Computed values

Crystal	Case	Method	Remark	Vertical trap level ET − EV(a-HfO2) for charge 0 → +1 [eV]	E_relax after vertical transition (0 → +1) [eV]	Mass-weighted atomic displacement on charge capture or emission, ΔQ (+1/0) [amu^½ Å]
H interstitial near the amorphous HfO2/amorphous Al2O3 interface	depth of 0.8 Å in amorphous Al2O3 from interface 2, 1 O neighbor(s) in charge state +1, 2 Hf neighbor(s) in charge state -1	HSE06	one site in one model; a metastable level; the H stays a proton, with its electrons on the stack's own atoms; a charge may be bound only by the small cell; its depth differs with its charge; this method missed its lab check; includes rebonding	2.93	2.02	21.9